Calculated properties

Q: What does r2SCAN+rVV10 give for SrBiO2Cl (I4mm)?
A: The calculated density is 6.20 g/cm3 and the crystal binding energy relative to isolated atoms is 4.56 eV/atom.

Task: estimate the DFT-r2SCAN result for MnAl30HfO48 (P1).
Answer: calculated density 4.42 g/cm3, E_hull (compound itself excluded from the hull) 127 meV/atom and crystal binding energy relative to isolated atoms 6.34 eV/atom

Q: What does DFT-r2SCAN give for Ti4MoSe4 (I4/m)?
A: The calculated density is 6.20 g/cm3, the E_hull (compound itself excluded from the hull) is 21 meV/atom, the crystal binding energy relative to isolated atoms is 4.94 eV/atom and the Fermi-level density of states is 0.45 per eV per atom.

Task: estimate the DFT-r2SCAN result for Zr6TlAl6C9Sb2 (P-3m1).
Answer: calculated density 5.98 g/cm3, E_hull (compound itself excluded from the hull) 31 meV/atom, crystal binding energy relative to isolated atoms 6.08 eV/atom and Fermi-level density of states 0.21 per eV per atom

Q: What does DFT-r2SCAN give for Fe7Ni16B6 (I4/mmm)?
A: The calculated density is 8.11 g/cm3, the E_hull (compound itself excluded from the hull) is 15 meV/atom, the crystal binding energy relative to isolated atoms is 5.18 eV/atom and the Fermi-level density of states is 0.65 per eV per atom.

Task: estimate the r2SCAN+rVV10 result for BaCa4Te5 (R-3m).
Answer: calculated density 4.56 g/cm3, E_hull (compound itself excluded from the hull) 19 meV/atom and crystal binding energy relative to isolated atoms 4.31 eV/atom

Q: What does DFT-r2SCAN give for CaY4N4 (R3m)?
A: The calculated density is 4.88 g/cm3, the E_hull (compound itself excluded from the hull) is 84 meV/atom and the crystal binding energy relative to isolated atoms is 5.85 eV/atom.

Q: What does DFT-r2SCAN give for Mg3Pt3Au2Be (P-62m)?
A: The calculated density is 12.79 g/cm3, the E_hull (compound itself excluded from the hull) is 21 meV/atom and the Fermi-level density of states is 0.26 per eV per atom.

Task: estimate the DFT-r2SCAN result for Y2N (R-3m).
Answer: calculated density 5.02 g/cm3, E_hull (compound itself excluded from the hull) 78 meV/atom, crystal binding energy relative to isolated atoms 5.57 eV/atom and Fermi-level density of states 0.34 per eV per atom

Q: What does DFT-r2SCAN give for Na2GeSeS2 (Cmc21)?
A: The calculated density is 2.75 g/cm3, the E_hull (compound itself excluded from the hull) is 41 meV/atom and the crystal binding energy relative to isolated atoms is 3.34 eV/atom.

Q: What does DFT-r2SCAN give for W7Re2B4C7 (P-6m2)?
A: The calculated density is 14.80 g/cm3, the E_hull (compound itself excluded from the hull) is 48 meV/atom, the crystal binding energy relative to isolated atoms is 7.66 eV/atom and the Fermi-level density of states is 0.21 per eV per atom.

Q: What does r2SCAN+rVV10 give for Sr3GeTe (Pnma)?
A: The calculated density is 3.96 g/cm3, the E_hull (compound itself excluded from the hull) is 143 meV/atom and the crystal binding energy relative to isolated atoms is 3.55 eV/atom.